compound & symmetry & system & functional & average outward displacement of the defect's nearest neighbors [Å] & displacement d$_{max}$ of the most displaced host atom [Å] \\
\hline
triclinic In$_2$TeSe & P1 & neutral V$_\text{Te}$ (site 1 of 4), periodic cell with 32 atoms & PBE+D3(BJ) & -0.019 & 0.938 \\
rhombohedral GeSb$_2$Se$_4$ & R3m & neutral V$_\text{Se}$ (next to 6 Sb), periodic cell with 28 atoms & rev-vdW-DF2 & -0.132 & 0.178 \\
trigonal SnGe$_5$Si$_2$ & P3m1 & neutral Si$_\text{Ge}$ (site 5 of 5), periodic cell with 32 atoms & PBE & -0.037 & 0.046 \\
GaAlN2 & P3m1 & neutral Al-on-Ga antisite, under +0.5% of biaxial strain in the (0001) plane, 36-atom cell & PBEsol & -0.045 & 0.051 \\